Calculated properties

monoclinic hafnia in P21/c, No. 14, hydrogen–fluorine defect pair (H_i–F_i), charge -1, spin 1/2, about C1 symmetry, nucleus: Hf with 7 O at 2.08 to 2.27 Å and 1 H at 2.42 Å, with the most spin; PBEsol on HSE06 geometries (remark: this charge is never the stable one); Voronoi spin population of the atom: 0.254 electrons
silicon (Si), vacancy–indium defect pair (Va_Si–In_Si), charge -2, spin 1/2, about C2h symmetry, nucleus: Si with 4 Si at 2.35 to 2.36 Å, 3.91 Å from the atom with the most spin, mean of 4 alike; PBEsol on HSE06 geometries; Voronoi spin population of the atom: 0.015 electrons